DFT results

Crystal, Symmetry, Theory, Remark, Energy of formation [eV per atom]
cubic ScHfIrAg, F-43m, BLYP+SOC, -, -0.6
cubic RhCuAs, F-43m, AM05, -, -0.1
Cd2MgSeTe2, Imm2, DFT (PBEsol), -, -0.6
rhombohedral SnB2TiO6, R-3, SOGGA, -, -2.4
hexagonal Hf3NbC2N2, P-6m2, vdW-DF-cx, -, -1.2
B19 WIr, -, DFT-LDA, doubtful: it includes the strain energy of another functional's geometry, -0.3
tetragonal CdBiO2I, I4mm, AM05, -, -1.0
cubic SrYIr4, F-43m, HSE06 hybrid DFT, -, -0.6
tetragonal LaAgZnAl2, I-4m2, SOGGA, -, -0.4
monoclinic Sc2CrMn2Fe, C2/m, rVV10, doubtful: it includes the strain energy of another functional's geometry, -0.1
BeMg3Te4, Cm, AM05, -, -0.6
orthorhombic Ti2Mg, Cmcm, PET-MAD-S 1.6 (machine-learned potential), -, 0.2
trigonal ZnHgTe2, P3m1, HSE06 hybrid DFT, -, -0.4
orthorhombic ZrTiNi4Si4, Cmmm, DFT-LDA, -, -0.8
orthorhombic V5Al, Cmmm, optB88-vdW, -, -0.1
orthorhombic FeRhCu4, Amm2, r2SCAN meta-GGA, -, 0.1